First-principles data

- tetragonal francium palladium bromide (Fr2PdBr5) (space group P4/mmm, no. 123): r2SCAN+rVV10 mean Bader charge (Fr) 0.86 e, mean Bader charge (Pd) 0.64 e, mean Bader charge (Br) -0.47 e
- Mg2HF3 (space group Amm2): DFT-r2SCAN volume 11 Å³/atom